Within DFT (r2SCAN), cubic calcium hexafluorotitanate in Fm$\bar{3}$m, #225 is found to have a density ρ of 2.40 g/cm³, a signed distance to the hull of all other phases (positive above) of -22 meV per atom and a cohesive energy of the solid of 5.40 eV atom⁻¹.
Within r²SCAN+rVV10, monoclinic Ni$_{2}$Sb$_{3}$Te in Pm, #6 is found to have a density ρ of 7.94 g/cm³, a signed distance to the hull of all other phases (positive above) of 10 meV per atom, a cohesive energy of the solid of 3.67 eV atom⁻¹ and a N(E$_{F}$) of 0.42 per eV per atom.